{"formula": "bixbyite diindium trioxide", "case": "carbon on the oxygen site, charge +3, spin 1/2, about C1 symmetry, nucleus: In with 3 O at 2.01 to 2.32 Å and 1 C at 2.12 Å, with the most spin", "xc": "DD-PBE0 on HSE06 geometries", "remark": "this charge is never the stable one", "quadrupole coupling eQVzz/h of ¹¹⁵In [MHz]": 320, "net spin on the atom (in its Voronoi cell) [electrons]": 0.251}
{"formula": "InGaZnO4", "sg": "P2/m", "case": "N on O's site next to a vacancy of In, Ga and Zn ordered in rows, charge +1, spin 1/2, on the In site with 6 O at a mean 2.19 Å and the O site with 1 Ga and 3 In at a mean 2.15 Å, about C1 symmetry, nucleus: In with 6 O at 2.13 to 2.42 Å, 2.84 Å from the atom with the most spin", "xc": "DD-PBE0 on HSE06 geometries", "quadrupole coupling eQVzz/h of ¹¹⁵In [MHz]": 204, "net spin on the atom (in its Voronoi cell) [electrons]": 0.002}